1. chalcopyrite silver aluminium diselenide: HSE12 calculated band gap 2.60 eV; vs expt.: band gap 2.55 eV (chalcopyrite)
2. Ca₂MnCrF₁₀ (space group P-1, No. 2), pressure: 6 GPa: r2SCAN (remark: doubtful: two programs disagree under PBEsol) calculated band gap 1.77 eV
3. La₂Pd₃CuIn₄ (space group P-4m2, No. 115): PBEsol+SOC calculated band gap 0.00 eV
4. Ag₂HgGeSe₂Te₂ (space group P1, No. 1): HSE06 calculated band gap 0.40 eV
5. C5H11NO2 (space group P21/c): HSE06+D3(BJ) calculated band gap 7.26 eV
6. Al₄Sb₃Se (space group Cmmm, No. 65), fixed Sc₄Sb₃Se cell: PBEsol calculated band gap 0.00 eV
7. Hf3SSe3Te2 (space group Cm), -1.6% biaxial strain in the (100) plane: HSE06+D3(BJ) calculated band gap 0.28 eV
8. TaNbAs2 (space group Imm2), +2.4% biaxial strain in the (001) plane, other dimensions held: HSE06 calculated band gap 0.00 eV
9. PbCdSTe (space group R3m), +1.5% biaxial strain in the (0001) plane: HSE06 calculated band gap 0.71 eV
10. Pb₂Cd₂SSe₃ (space group Cm, No. 8): HSE06 calculated band gap 1.10 eV
11. Ge₂Sn₃ZnO₆ (space group P4mm, No. 99), pressure: 1 GPa: evGW@r²SCAN calculated band gap 1.20 eV
12. Pt5Au (space group P4/mmm): AM05 calculated band gap 0.00 eV
13. Cd₂Mg₄Se₃S₃ (space group P1, No. 1): PBEsol calculated band gap 1.99 eV
14. CsVAs₂O₇ (space group C2, No. 5), under biaxial strain of +4.5% in the (010) plane: HSE06 calculated band gap 3.33 eV
15. baddeleyite-type TaNO: r²SCAN+SOC calculated band gap 2.34 eV; vs expt.: band gap 2.4 eV (powder, metal-loaded photocatalyst)
16. Hf₂ZrO (space group Cc, No. 9), under biaxial strain of -0.5% in the (001) plane: HSE06 calculated band gap 0.00 eV